First-principles data

Crystal; Case; Method; Remark; Core-level S 2p3/2 binding-energy shift (relative to S bonded to 2 H in gaseous H2S) [eV]; Initial-state part of the S 2p3/2 shift (relative to S bonded to 2 H in gaseous H2S) [eV]; Final-state (screening) part of the S 2p3/2 shift (relative to S bonded to 2 H in gaseous H2S) [eV]
bare α-Al2O3(1-102); "S atom (in SH; bonded to H, and to Al of the surface; accepting an H bond from O) of reacted H2S (split into SH (on Al) and H (on O)), coverage 0.82 per nm²"; r2SCAN ΔSCF on r2SCAN+rVV10 geometries; "not checked against measurements; other products may be lower"; -3.16; -1.32; -1.84